Computed values

At the PBE level, Ti3VO8 (space group C2/m, #12) (under +5.4% shear between [010] and [100]) shows a largest spin moment on one atom of 0.875 μB, an energy relative to the unstrained cell of 10.23 meV/atom and a shear stress of 5.888 GPa. According to PBE, Sr3Ru2SnO9 (space group Cmmm, #65) (+1.5% biaxial strain parallel to (001)) (remark: doubtful) has an energy relative to the unstrained cell of 6.011 meV/atom. According to revPBE, SnSi3C4 (space group Amm2, #38) (ε_[001] = +4.5%, uniaxial) has a calculated band gap of 0.6 eV. At the AM05 level, Cs2ClBr (space group P4mm, #99) shows a calculated smallest direct gap of 4.416 eV. According to PBE, WNiP2 (space group P-3m1, #164) has a density of states within about 0.2 eV of the Fermi level of 0.238 states/eV per atom. According to r2SCAN+D3(BJ), ZrSnS4 (space group P-3m1, #164) has an energy of formation of -1.2 eV per atom. According to WC, Cs2LiInCl6 (space group Fm-3m, #225) has a calculated band gap of 2.6 eV. According to PBE, MnWPAs (space group P3m1, #156) (remark: not the ground state) has a net moment of 0.5 μB per atom. According to GFN1-xTB (tight binding), NbMo3S6Se2 (space group Pm, #6) has a density of states within about 0.4 eV of the Fermi level of 0.323 states/eV per atom. At the r²SCAN level, CoPdSi2 (space group P21, #4) (ε_[100] = +1.2%, uniaxial) shows a volume of 12 Å³ per atom. At the PBEsol level, Co3Cu2 (space group P-3m1, #164) shows a volume of 11 Å³ per atom. According to PBE+D3(BJ), WSeTe (space group P-6m2, #187) (+2% biaxial strain parallel to (0001)) has a volume of 23 Å³ per atom. According to PET-MAD-S 1.6 (machine-learned potential), Ta8CN7 (space group Pm, #6) (ε_[100] = -3%, uniaxial) has an energy relative to the unstrained cell of 8.339 meV/atom and a uniaxial stress, positive in tension of -5.897 GPa. According to r2SCAN+D3(BJ), Na (space group Im-3m) has a bulk modulus of 8 GPa. In experiments on it, the bulk modulus is 6.8 GPa (bcc, 298 K). At the PBE level, ZrSi5N8 (space group Pm) shows a mean electron mass of 1.10 electron masses. At the PBE+U level, InFeO3 (space group Cmcm, #63) shows an energy of formation of -1.8 eV per atom.